First-principles data

hexagonal AlB6Hf2 [No. 191] / r2SCAN, harmonic / lowest optical phonon at Γ (negative if imaginary) by r2SCAN 118 cm⁻¹ / highest phonon at Γ without the LO shift by r2SCAN 890 cm⁻¹ / lowest phonon among the waves that double the cell (negative if imaginary) by r2SCAN 34 cm⁻¹ / most imaginary phonon (negative, or 0 if there is none) by r2SCAN 0 cm⁻¹ / top of the phonon spectrum by r2SCAN 890 cm⁻¹ / mean phonon frequency by r2SCAN 487 cm⁻¹
orthorhombic BaCd2O3 [No. 59] / r2SCAN+rVV10, harmonic / lowest optical phonon at Γ (negative if imaginary) by r2SCAN 47 cm⁻¹ / highest phonon at Γ without the LO shift by r2SCAN 556 cm⁻¹ / lowest phonon among the waves that double the cell (negative if imaginary) by r2SCAN 23 cm⁻¹ / most imaginary phonon (negative, or 0 if there is none) by r2SCAN 0 cm⁻¹ / top of the phonon spectrum by r2SCAN 560 cm⁻¹ / mean phonon frequency by r2SCAN 224 cm⁻¹
β-N2SZr2 / r2SCAN, harmonic / lowest optical phonon at Γ (negative if imaginary) by r2SCAN 71 cm⁻¹ / highest phonon at Γ without the LO shift by r2SCAN 646 cm⁻¹ / lowest phonon among the waves that double the cell (negative if imaginary) by r2SCAN 47 cm⁻¹ / most imaginary phonon (negative, or 0 if there is none) by r2SCAN 0 cm⁻¹ / top of the phonon spectrum by r2SCAN 704 cm⁻¹ / mean phonon frequency by r2SCAN 350 cm⁻¹
tetragonal CuLiO [No. 139] / r2SCAN, harmonic / lowest optical phonon at Γ (negative if imaginary) by r2SCAN 98 cm⁻¹ / highest phonon at Γ without the LO shift by r2SCAN 627 cm⁻¹ / lowest phonon among the waves that double the cell (negative if imaginary) by r2SCAN 53 cm⁻¹ / most imaginary phonon (negative, or 0 if there is none) by r2SCAN 0 cm⁻¹ / top of the phonon spectrum by r2SCAN 676 cm⁻¹ / mean phonon frequency by r2SCAN 344 cm⁻¹